Simulation summary

Crystal & Theory & Ta-N bond length within the adsorbate [Å] & N-H bond length within the adsorbate [Å] \\
\hline
Ta(CH$_3$O)(NH)/ε-TaN(10$\bar{1}$1) (N-terminated surface) & rev-vdW-DF2 & 2.03 & 1.03 \\